First-principles data

| compound | symmetry | method | E_form [eV atom⁻¹] |
|---|---|---|---|
| Mg30ZnCrO32 | P4/mmm | r²SCAN+U | -2.95 |